## MnTa2Se4 in C2/m, (20-1) surface, ending in Se over Se and Ta
r2SCAN meta-GGA results
moment within spheres of topmost atoms (Mn): 4.31 μB

## Co2GaAl in Fm-3m, (110) surface, ending in Co2GaAl over Co2GaAl
r2SCAN meta-GGA results
moment within spheres of topmost atoms (Co): 1.38 μB

## TiYGe (101) surface in I4/mmm, #139, outermost layer half a plane of Ti, subsurface Y
r2SCAN meta-GGA results
moment within spheres of topmost atoms (Ti): 1.27 μB

## Zr4Fe4Si7 in I4/mmm, (110) surface, ending in half a plane of Si over half a plane of Fe, half a plane of Si and 2 Si
r2SCAN meta-GGA results
moment within spheres of topmost atoms (Fe): 2.42 μB

## MnCr$_2$O$_4$ (manganese(II) chromite) in Fd$\bar{3}$m, #227, (100) face, outermost layer half a plane of Mn, subsurface 2 O
r2SCAN+U results
moment within spheres of topmost atoms (Mn): 4.15 μB
moment within spheres of topmost atoms (Cr): 2.35 μB

## Rb2CrF5 in Pnma, (100) surface, ending in Rb (out of RbCr) over 2 F, F, Cr (out of RbCr), Rb2F4 and RbCr
r2SCAN+U results
moment within spheres of topmost atoms (Cr): 2.34 μB

## Cu$_2$La$_2$O$_5$ (110) surface in Pbam, #55, outermost layer half a plane of O, subsurface La
r2SCAN meta-GGA results
moment within spheres of topmost atoms (Cu): 0.46 μB

## β-oxovanadium(IV) sulfate (101) surface, outermost layer O, subsurface V
r2SCAN+U results
moment within spheres of topmost atoms (V): 0.63 μB

## thiospinel Ti$_2$CuS$_4$ (111) surface, outermost layer half a plane of Ti, subsurface Cu
r2SCAN meta-GGA results
moment within spheres of topmost atoms (Ti): 0.80 μB

## NiPbF$_6$ (01$\bar{1}$2) surface in R$\bar{3}$, #148, outermost layer F, subsurface 2 F
r2SCAN+U results
moment within spheres of topmost atoms (Ni): 1.72 μB

## Sr2GaWO6 in P21/c, (10-2) surface, ending in half a plane of Ga over O
r2SCAN+U results
moment within spheres of topmost atoms (W): 0.00 μB

## Ti$_3$Te$_5$ (01$\bar{1}$) surface in P$\bar{1}$, #2, outermost layer half a plane of Ti, subsurface 5 Te, Ti and 3 Ti
r2SCAN+rVV10 results
moment within spheres of topmost atoms (Ti): 0.95 μB